Computed values

* hexagonal RbLiO in P63/mmc, lead substitutional on lithium (PbLi), 1 in 8: RPBE (remark: doubtful: it includes the strain energy of another functional's geometry) substitution energy 2.42 eV
* trigonal NbWSSe3 in P3m1, bismuth substitutional on selenium (BiSe) (site 1 of 3), 1 in 12: PET-OMAD-S (machine-learned potential) (remark: doubtful: it includes the strain energy of another functional's geometry) substitution energy 1.69 eV
* gallium(III) nitride, phosphorus substitutional on nitrogen (PN), 1 in 18: r²SCAN (remark: doubtful: it includes the strain energy of another functional's geometry) substitution energy 2.17 eV
* spinel MgRh2O4 in Fd-3m, indium substitutional on magnesium (InMg), 1 in 8: GGA-PBE (remark: doubtful) substitution energy 3.39 eV
* trigonal Al2GaN3 in P3m1, magnesium substitutional on aluminum (MgAl) (site 1 of 4), 1 in 16: r²SCAN substitution energy 3.43 eV
* rhombohedral MgAl in R-3m, indium substitutional on aluminum (InAl), 1 in 16: GGA-PBE substitution energy -0.10 eV
* orthorhombic Ga2AlAs3 in Imm2, bismuth substitutional on arsenic (BiAs) (next to 1 Al and 3 Ga), under +0.75% of biaxial strain in the (001) plane, 1 in 15: GGA-PBE (remark: doubtful: it includes the strain energy of another functional's geometry) substitution energy 1.29 eV
* monoclinic W4SSe7 in Pm, iodine substitutional on selenium (ISe) (site 2 of 7), 1 in 14: r²SCAN+rVV10 (remark: doubtful: it includes the strain energy of another functional's geometry) substitution energy 1.99 eV
* chalcopyrite AIS, magnesium substitutional on silver (MgAg), 1 in 8: PBE+D3(BJ) (remark: doubtful: it includes the strain energy of another functional's geometry) substitution energy -1.64 eV
* trigonal Si6Ge5Sn in P3m1, cobalt substitutional on silicon (CoSi) (site 3 of 6), 1 in 18: GGA-PBE (remark: doubtful: it includes the strain energy of another functional's geometry) substitution energy 1.55 eV
* TiP-type ZrAs in P63/mmc, Si substituting for As (site 1 of 2), 1 in 16: GGA-PBEsol substitution energy 0.76 eV
* tetragonal NbWC in P4/nmm, zirconium substitutional on niobium (ZrNb), 1 in 8: SCAN (remark: doubtful: it includes the strain energy of another functional's geometry) substitution energy -1.18 eV
* trigonal TiSiC2 in P3m1, phosphorus substitutional on carbon (PC) (site 2 of 6), 1 in 24: r²SCAN+D3(BJ)-ATM (remark: doubtful: it includes the strain energy of another functional's geometry) substitution energy 1.43 eV
* gallium(II) selenide, arsenic substitutional on selenium (AsSe) in a sheet, 1 in 18: GGA-PBE substitution energy 1.65 eV
* α-LiAlO2 in R-3m, Cd substituting for Li, 1 in 16: LDA substitution energy 7.37 eV
* BN, S substituting for N in a sheet, 1 in 16: r²SCAN+D3(BJ) substitution energy 4.91 eV